Simulation summary

compound & space group & system & theory & result & lab value \\
\hline
MnRuW2 & Fm-3m & - & HSE06 hybrid DFT & volume 15 Å³ per atom & - \\
zinc-blende AlP & F-43m & - & r2SCAN meta-GGA & computed minimum vertical band gap 3.908 eV & smallest direct gap = 3.6 eV (cubic, 4.2 K, at Γ point) \\
ordered MgSe0.2Te0.8 & I-4m2 & - & r2SCAN meta-GGA & unit-cell edge length a 4.510 Å; c-axis lattice parameter 31.61 Å; ρ 3.671 g/cm3; mean nearest-neighbor separation 2.739 Å; minimum first-shell distance around Te 2.784 Å; longest center-to-vertex distance in the Te coordination polyhedron 2.791 Å & - \\
I2O2Pb2Sr & C2/m & - & r2SCAN+rVV10 & minimum optical phonon frequency ω_min at the Γ point (imaginary modes negative) 40.52 cm⁻¹ & - \\
F6SrTi & R-3 & - & r2SCAN meta-GGA & unit-cell edge length a 6.061 Å; c-axis lattice parameter 14.85 Å; ρ 2.631 g/cm3; mean nearest-neighbor separation 1.939 Å & - \\
Cu3Ga2Y & Cmmm & using the YCu3Al2 cell parameters & HSE06 hybrid DFT & density of states within about 0.2 eV of the Fermi energy 0.315 states/eV per atom & - \\
AgTeTl & Cmcm & - & HSE06 hybrid DFT & computed minimum vertical band gap 0.983 eV & - \\
MgZr3Pt2CuAl2 & Amm2 & - & DFT (PBEsol) & minimum optical phonon frequency ω_min at the Γ point (imaginary modes negative) 97.91 cm⁻¹ & - \\